crystal	space group	functional	result	experimental value
GdCl$_3$	C2/m	r2SCAN+rVV10	theoretical density 3.55 g/cm³; decomposition energy ΔE$_d$ (compound minus competing phases) 66 meV/atom; cohesive energy E$_c$ 4.68 eV atom⁻¹	GdCl3 (P63/m): density = 4.52 g/cm³
Th2Ir2Si	C2/c	DFT-r2SCAN	ΔE$_f$ -0.96 eV atom⁻¹	-
MgCoSi$_2$	Cmcm	r2SCAN, harmonic	lowest optical phonon frequency ω$_{opt}$(Γ) in r2SCAN (< 0 if imaginary) 153 cm⁻¹; frequency of the top phonon branch at Γ at the r2SCAN level, ignoring LO-TO splitting 379 cm⁻¹; ω$_{min}$ at cell-doubling q-points (r2SCAN, negative if imaginary) -83 cm⁻¹; softest unstable phonon frequency calculated with the r2SCAN functional (negative, or 0 if there is none) -83 cm⁻¹; highest phonon frequency calculated with r2SCAN 408 cm⁻¹	-
Mn$_9$Co$_4$Ga$_{11}$	C2/m	DFT-r2SCAN	theoretical density 7.50 g/cm³; decomposition energy ΔE$_d$ (compound minus competing phases) 98 meV/atom; cohesive energy E$_c$ 3.44 eV atom⁻¹; DOS at the Fermi level 0.49 per eV per atom	-